Simulation summary

formula  space group  system  functional  result  expt.
BiMgK  P4/nmm  (100) face, 4.9 Å thick layer  BLYP  surface energy 0.28 J/m2  -
SnIn  Cmme  -  r2SCAN  density of states within about 0.2 eV of the Fermi level 0.440 states/eV per atom; mean Fermi velocity 11.00 10⁵ m/s  -
SnCuAuAg  P3m1  -  PET-OMAD-S (machine-learned potential)  volume 19.1 Å³/atom  -
Sr3As4  Fdd2  (010) face, 13.3 Å thick layer  PBEsol  ionization potential 3.41 eV  -
SnTiSe4  P-3m1  neutral vacant Se site (next to 3 Ti), simulation box of 24 atoms  revTPSS  density of states within about 0.4 eV of the Fermi level 0.369 states/eV per atom  -
Ga3AlHf8  P422  -  RPBE  computed band gap 0.00 eV  -
Ta2O5  Cmmm  (010) face, 6.6 Å thick layer  PBE  ionization potential 5.61 eV  -
In4AsP2Sb  P-42m  -  GFN1-xTB (tight binding)  volume 28.7 Å³/atom  -
NbBiTe4  Pmn2_1  (100) face, 3.8 Å thick layer  PBE  ionization potential 5.27 eV  -
MgZn2O3  Ama2  -  PBE+D3(BJ)  energy of mixing from MgO and ZnO in the Pm-3n structure -6.001 meV/atom  -
Sn3Si5  R3m  substitutional Sb impurity at the Sn site (site 1 of 3), 16.7% Sb doping, +1.6% biaxial strain in the (0001) plane  LDA  lattice constant a 4.182 Å; lattice constant c 39.82 Å; mean distance from the doped site to its 4 nearest neighbours 2.650 Å; change in volume per atom -0.485 %  -
r-BN  -  2D slab, 1-layer slab  LDA  electron affinity 1.48 eV  BN (cubic, F-43m): electron affinity = -0.3 eV